DFT results

Ca3Be2Al7 [R-3m] / DFT-PBEsol / density 2.45 g/cm³ / states at Fermi level 0.39 per eV per atom
ZrSn2S6 [P-3m1] / DFT-r2SCAN / density 3.97 g/cm³ / energy above competing phases 0 meV/atom / cohesive energy 4.25 eV/atom
LaSn2 [Cmmm] / DFT-r2SCAN / density 7.00 g/cm³ / states at Fermi level 0.46 per eV per atom
Hg4As2IBr [Pmma] / r²SCAN+rVV10 / density 7.54 g/cm³ / cohesive energy 1.69 eV/atom
Li(H2Se)(SeH) [C2/m] / r²SCAN+rVV10 / density 2.42 g/cm³ / energy above competing phases 39 meV/atom / cohesive energy 2.67 eV/atom
N2O5 [C2/c] / r²SCAN+rVV10 / density 2.13 g/cm³ / energy above competing phases 17 meV/atom / cohesive energy 3.60 eV/atom; vs measured: N2O5 (hexagonal, P63/mmc): density = 2.05 g/cm³ (288 K)
K2TiNiH6 [P-3m1], NSP calculation / r²SCAN+rVV10 / density 2.30 g/cm³ / cohesive energy 2.71 eV/atom / states at Fermi level 0.48 per eV per atom
BaRh3Si2 [P6/mmm] / DFT-PBEsol / density 8.20 g/cm³ / states at Fermi level 0.27 per eV per atom
Mn2TiS6 [P-3m1] / r²SCAN+rVV10 / density 3.47 g/cm³ / energy above competing phases 1 meV/atom / cohesive energy 4.40 eV/atom
Mg5InGa [C2/m] / DFT-r2SCAN / density 3.38 g/cm³ / energy above competing phases 2 meV/atom / cohesive energy 2.10 eV/atom / states at Fermi level 0.34 per eV per atom
CaIrAs [P213] / r²SCAN+rVV10 / density 7.95 g/cm³ / cohesive energy 5.11 eV/atom / states at Fermi level 0.199 per eV per atom
SrPb(CO3)2 [R3m] / DFT-r2SCAN / density 5.30 g/cm³ / energy above competing phases 26 meV/atom / cohesive energy 5.64 eV/atom
YGaGe [P-6m2] / DFT-r2SCAN / density 6.23 g/cm³ / energy above competing phases 38 meV/atom / states at Fermi level 0.19 per eV per atom
Ti2TaCuCd [I4mm] / DFT-r2SCAN / density 8.99 g/cm³ / energy above competing phases 60 meV/atom / cohesive energy 4.49 eV/atom / states at Fermi level 0.78 per eV per atom
LiRhH3 [Pm-3m] / DFT-PBEsol / density 4.82 g/cm³ / states at Fermi level 0.13 per eV per atom
BaPd3In2 [P6/mmm] / DFT-r2SCAN / density 8.63 g/cm³ / cohesive energy 3.88 eV/atom / states at Fermi level 0.26 per eV per atom